HSE06 with r²SCAN's spin-orbit shift run on CaI2/WTeS van der Waals heterostructure finished: calculated lower sheet's gap = 1.65 eV, calculated upper sheet's gap = 4.65 eV
HSE06 with r²SCAN's spin-orbit shift run on HfSSe on Mo0.75W0.25S2 finished: calculated lower sheet's gap = 2.06 eV, calculated upper sheet's gap = 1.41 eV
HSE06 with r²SCAN's spin-orbit shift run on MoSi2N4/In2Se3-tet van der Waals heterostructure finished: calculated lower sheet's gap = 1.50 eV, calculated upper sheet's gap = 2.40 eV
HSE06 with r²SCAN's spin-orbit shift run on PtSeS/PdSe2 van der Waals heterostructure finished: calculated lower sheet's gap = 2.25 eV, calculated upper sheet's gap = 2.11 eV
HSE06 with r²SCAN's spin-orbit shift run on SrFI/WTeS van der Waals heterostructure finished: calculated lower sheet's gap = 1.65 eV, calculated upper sheet's gap = 5.42 eV
HSE06 with r²SCAN's spin-orbit shift run on PbFI/In2Se3-tet van der Waals heterostructure finished: calculated lower sheet's gap = 1.50 eV, calculated upper sheet's gap = 2.77 eV
HSE06 with r²SCAN's spin-orbit shift run on PbO/PtSe2 van der Waals heterostructure finished: calculated lower sheet's gap = 1.74 eV, calculated upper sheet's gap = 3.56 eV
HSE06 with r²SCAN's spin-orbit shift run on CaI2 on SiH finished: calculated lower sheet's gap = 2.91 eV, calculated upper sheet's gap = 4.65 eV
HSE06 with r²SCAN's spin-orbit shift run on YOI/ZrS2 van der Waals heterostructure finished: calculated lower sheet's gap = 1.98 eV, calculated upper sheet's gap = 4.44 eV
HSE06 with r²SCAN's spin-orbit shift run on WSi2N4/HfSSe van der Waals heterostructure finished: calculated lower sheet's gap = 1.41 eV, calculated upper sheet's gap = 2.73 eV
HSE06 with r²SCAN's spin-orbit shift run on MoSeS/ZrSe2 van der Waals heterostructure finished: calculated lower sheet's gap = 1.08 eV, calculated upper sheet's gap = 1.94 eV
HSE06 with r²SCAN's spin-orbit shift run on CaI2 on PtTeSe finished: calculated lower sheet's gap = 1.13 eV, calculated upper sheet's gap = 4.65 eV
HSE06 with r²SCAN's spin-orbit shift run on BN/arsenene van der Waals heterostructure finished: calculated lower sheet's gap = 2.12 eV, calculated upper sheet's gap = 5.65 eV
HSE06 with r²SCAN's spin-orbit shift run on SnSe/PtSSe van der Waals heterostructure finished: calculated lower sheet's gap = 2.11 eV, calculated upper sheet's gap = 1.51 eV
HSE06 with r²SCAN's spin-orbit shift run on TeO2/SnS2 van der Waals heterostructure finished: calculated lower sheet's gap = 2.46 eV, calculated upper sheet's gap = 3.67 eV
HSE06 with r²SCAN's spin-orbit shift run on CdBr2/HfSe2 van der Waals heterostructure finished: calculated lower sheet's gap = 1.13 eV, calculated upper sheet's gap = 4.38 eV
HSE06 with r²SCAN's spin-orbit shift run on BiTeBr on BiOI finished: calculated lower sheet's gap = 2.01 eV, calculated upper sheet's gap = 1.41 eV
HSE06 with r²SCAN's spin-orbit shift run on Mo0.75W0.25S2/PtSTe van der Waals heterostructure finished: calculated lower sheet's gap = 1.23 eV, calculated upper sheet's gap = 2.06 eV
HSE06 with r²SCAN's spin-orbit shift run on BiOCl/ZrNI van der Waals heterostructure finished: calculated lower sheet's gap = 1.17 eV, calculated upper sheet's gap = 3.51 eV
HSE06 with r²SCAN's spin-orbit shift run on PtSe2/PtSSe van der Waals heterostructure finished: calculated lower sheet's gap = 2.11 eV, calculated upper sheet's gap = 1.74 eV
HSE06 with r²SCAN's spin-orbit shift run on WSe2/PtSTe van der Waals heterostructure finished: calculated lower sheet's gap = 1.23 eV, calculated upper sheet's gap = 1.72 eV
HSE06 with r²SCAN's spin-orbit shift run on MoSeS/Mo0.5W0.5Se2 van der Waals heterostructure finished: calculated lower sheet's gap = 1.76 eV, calculated upper sheet's gap = 1.94 eV
HSE06 with r²SCAN's spin-orbit shift run on CaFI/PtSSe van der Waals heterostructure finished: calculated lower sheet's gap = 2.11 eV, calculated upper sheet's gap = 5.25 eV
HSE06 with r²SCAN's spin-orbit shift run on BiTeI/Bi2Se3 van der Waals heterostructure finished: calculated lower sheet's gap = 0.915 eV, calculated upper sheet's gap = 1.17 eV